- tin silicide SnSi7 [P3m1, no. 156]: GFN1-xTB (tight binding) lowest optical phonon at the zone centre (negative if imaginary) 45.70 cm⁻¹
- tungsten molybdenum sulfide WMoS4 [P-6m2, no. 187], +1.5% strain along [0001], no Poisson relaxation: r2SCAN+D3(BJ) lowest optical phonon at the zone centre (negative if imaginary) 26.09 cm⁻¹
- cadmium mercury sulfide Cd4HgS5 [Imm2, no. 44], under biaxial strain of +3% in the (001) plane: DFT (PBEsol) lowest optical phonon at the zone centre (negative if imaginary) 31.92 cm⁻¹
- yttrium lutetium aluminum oxide YLuAl2O6 [I-42m, no. 121]: r2SCAN meta-GGA lowest optical phonon at the zone centre (negative if imaginary) -190.1 cm⁻¹
- magnesium cadmium zinc telluride MgCd2ZnTe4 [P3m1, no. 156]: DFT (PBEsol) lowest optical phonon at the zone centre (negative if imaginary) 23.55 cm⁻¹
- gallium indium antimonide GaIn3Sb4 [Amm2, no. 38]: rev-vdW-DF2 lowest optical phonon at the zone centre (negative if imaginary) -105.9 cm⁻¹
- cubic TiSrO3, +1% strain applied along the [001] axis: rigid-ion Morse (force field) lowest optical phonon at the zone centre (negative if imaginary) 166.9 cm⁻¹
- sodium gold copper phosphide Na4AuCuP2 [C2/m, no. 12]: SevenNet-0 (machine-learned potential) lowest optical phonon at the zone centre (negative if imaginary) 67.73 cm⁻¹
- lithium bismuth oxide LiBiO3 [P2_1/c, no. 14], lattice parameters set to LiNbO3 values: PET-MAD-S 1.6 (machine-learned potential) lowest optical phonon at the zone centre (negative if imaginary) 55.54 cm⁻¹
- titanium sulfide TiS [P6_3/mmc, no. 194], (0001) plane strained biaxially by +2.25%, remaining dimensions unchanged: r2SCAN meta-GGA lowest optical phonon at the zone centre (negative if imaginary) 228.2 cm⁻¹
- NaLi2O3 [Amm2]: MACE-MPA-0 (machine-learned potential) lowest optical phonon at the zone centre (negative if imaginary) 101.6 cm⁻¹
- Ca2NI [R-3m]: DFT (PBEsol) lowest optical phonon at the zone centre (negative if imaginary) 82.07 cm⁻¹
- zirconium platinum sulfide ZrPtS4 [C2/m, no. 12], +1.6% strain along [001], no Poisson relaxation: PET-OMAD-S+D3(BJ) (machine-learned potential) lowest optical phonon at the zone centre (negative if imaginary) -98.62 cm⁻¹
- GeSi3 [R3m, no. 160]: GFN1-xTB (tight binding) lowest optical phonon at the zone centre (negative if imaginary) 79.58 cm⁻¹
- HfWSiPd [Pmmm, no. 47]: SevenNet-l3i5 (machine-learned potential) (remark: doubtful: it relaxed to a cell whose proportions differ from the given one's by over 8%) lowest optical phonon at the zone centre (negative if imaginary) 66.71 cm⁻¹
- mercury manganese sulfide HgMnS2 [P3m1, no. 156], lattice parameters set to HgZnS2 values: MACE-MPA-0 (machine-learned potential) lowest optical phonon at the zone centre (negative if imaginary) 34.81 cm⁻¹
- BAlAsBi [P3m1], on the lattice of BAlAsSb: DFT (PBE) lowest optical phonon at the zone centre (negative if imaginary) 54.35 cm⁻¹
- yttrium indium gallium oxide Y2InGaO6 [R3, no. 146], lattice parameters set to Sc2InGaO6 values: MACE-MPA-0 (machine-learned potential) lowest optical phonon at the zone centre (negative if imaginary) 151.9 cm⁻¹
- vanadium tin germanide V2SnGe [Pmmm, no. 47]: PET-OMat-S (machine-learned potential) lowest optical phonon at the zone centre (negative if imaginary) -107.1 cm⁻¹
- NaCd13 [Fm-3c]: PET-OMat-S (machine-learned potential) lowest optical phonon at the zone centre (negative if imaginary) -54.95 cm⁻¹
- platinum silicide Pt2Si3 [P6_3/mmc, no. 194]: DFT (PBE) lowest optical phonon at the zone centre (negative if imaginary) -29.07 cm⁻¹
- mercury zinc sulfide HgZnS2 [R3m, no. 160], under biaxial strain of +2% in the (0001) plane: PET-OMat-S (machine-learned potential) lowest optical phonon at the zone centre (negative if imaginary) 41.09 cm⁻¹
- barium calcium titanium oxide BaCaTi2O6 [I-42m, no. 121]: DFT (PBEsol) lowest optical phonon at the zone centre (negative if imaginary) -114.3 cm⁻¹
- wurtzite AlP, under biaxial strain of +1% in the (0001) plane: DFT (PBE) lowest optical phonon at the zone centre (negative if imaginary) 105.1 cm⁻¹